{"formula": "NaH3O2", "sg": "Pbca", "xc": "MS1", "electron effective mass [m_e]": 0.49}
{"formula": "SnSi3C", "sg": "Cm", "xc": "PET-OMAD-S (machine-learned potential)", "compression modulus [GPa]": 85}
{"formula": "KRhF6", "sg": "R-3", "case": "(11-20) facet, slab thickness = 3.7 Å", "xc": "r²SCAN", "magnetic moment per atom [Bohr magnetons per atom]": 0.25}
{"formula": "CoPt4", "sg": "I4/mmm", "case": "neutral Pt-on-Co antisite defect, 25-site supercell, μ_Co at the Co-rich limit", "xc": "r²SCAN", "formation energy [eV]": 0.49}
{"formula": "Ta4W3Mo", "sg": "Pmmm", "case": "Pb-on-Ta substitution (next to 4 Mo and 4 W), sublattice concentration 1/16", "xc": "r²SCAN+SOC", "substitution energy [eV]": 2.47}
{"formula": "CrRuFeGe", "sg": "R3m", "case": "Ga-on-Ge substitution, sublattice concentration 1/8", "xc": "optPBE-vdW", "remark": "doubtful", "net magnetic moment of the simulation cell (spin only) [Bohr magnetons]": 0.055, "maximum site-projected spin moment [Bohr magnetons]": 1.967}
{"formula": "NaScS2", "sg": "R-3m", "case": "Br-on-S substitution, sublattice concentration 1/14", "xc": "r²SCAN", "unit-cell edge length a [angstrom]": 3.770, "c-axis lattice parameter [angstrom]": 19.76, "doped-site bond distance d_avg, averaged over the 6 nearest neighbours [angstrom]": 2.889, "volume change per atom [%]": 0.904}
{"formula": "In5P4Sb", "sg": "Imm2", "xc": "r²SCAN", "E_f [eV per atom]": -0.32}
{"formula": "wurtzite-derived Mg2SbN3", "case": "(110) facet, slab thickness = 5.1 Å", "xc": "PBEsol+D3(BJ)", "ionization potential [eV]": 5.02}
{"formula": "Mg6YAg4", "sg": "P-6m2", "xc": "HSE", "density of states N(E) averaged over approximately E_F ± 0.4 eV [states/eV per atom]": 0.368}
{"formula": "Na2TiO3", "sg": "C2/c", "case": "(001) facet, slab thickness = 7.5 Å", "xc": "HSE", "surface energy γ [J m-2]": 0.93}
{"formula": "Li2RhGa", "sg": "F-43m", "xc": "GGA-PBEsol", "reflectance R at λ = 589 nm [%]": 67.38, "index of refraction at 589 nm": 1.643, "imaginary part of the refractive index at 589 nm": 3.628, "imaginary part of the refractive index at 193 nm": 1.164}
{"formula": "VCuGa2", "sg": "P4/mmm", "case": "neutral C at an interstitial site, 32-atom simulation cell, with respect to the elemental phases", "xc": "HSE", "remark": "doubtful: it includes the strain energy of another functional's geometry", "formation energy [eV]": 1.70}
{"formula": "Mn3Ge2", "sg": "R-3m", "case": "(10-11) facet, slab thickness = 16.8 Å", "xc": "GGA-PBEsol", "remark": "doubtful", "mean distance to the closest neighbouring atom [angstrom]": 2.422, "film thickness measured between the outermost atomic centers [angstrom]": 16.01, "smallest interatomic separation [angstrom]": 2.311}
{"formula": "La2AgGa2", "sg": "P4/mbm", "xc": "r²SCAN", "density of states N(E) averaged over approximately E_F ± 0.2 eV [states/eV per atom]": 0.851}
{"formula": "MgCd2Se3", "sg": "C2/m", "case": "(100) facet, slab thickness = 11.8 Å", "xc": "r²SCAN", "ionization potential [eV]": 5.17}
{"formula": "LaScP2", "sg": "R-3m", "xc": "HSE03", "calculated E_g [eV]": 0.00}
{"formula": "CaRh2GaSi", "sg": "P4/nmm", "case": "Tl substituting for Ga, 1 in 6", "xc": "HSE", "density of states N(E) averaged over approximately E_F ± 0.4 eV [states/eV per atom]": 0.283}
{"formula": "Fe2Pt2PdNi", "sg": "Cm", "case": "(010) surface, 7.6 Å film", "xc": "HSE12", "remark": "doubtful: it includes the strain energy of another functional's geometry", "surface energy γ [J m-2]": 1.81}
{"formula": "Ca3PtZn8", "sg": "R-3m", "xc": "vdW-DF-cx", "density of states N(E) averaged over approximately E_F ± 0.4 eV [states/eV per atom]": 0.414}
{"formula": "Ni5PdAgBi", "sg": "Amm2", "xc": "HSE", "remark": "doubtful: the cell isn't fully relaxed", "density of states N(E) averaged over approximately E_F ± 0.4 eV [states/eV per atom]": 0.304, "degree of spin polarisation around E_F [%]": -10.19, "maximum site-projected spin moment [Bohr magnetons]": 1.004, "mixing energy relative to Pd6AgBi and Ni6AgBi in the P4/mmm structure [meV atom⁻¹]": -81.93}
{"formula": "Y6Sb2As3Te", "sg": "P-1", "case": "neutral Te interstitial, 36-atom cell", "xc": "r²SCAN", "largest displacement magnitude among host-lattice atoms [angstrom]": 2.885}
{"formula": "BeZnSn2As4", "sg": "I-4", "xc": "r²SCAN", "unit-cell edge length a [angstrom]": 5.730, "c-axis lattice parameter [angstrom]": 11.55}
{"formula": "antiperovskite Ca3SnO", "sg": "Pm-3m", "case": "Cl substituting for Sn, 1 in 7", "xc": "LAK", "calculated largest energy gap near the Fermi level [eV]": 0.396, "calculated gap between the highest occupied and lowest unoccupied levels [eV]": 0.000}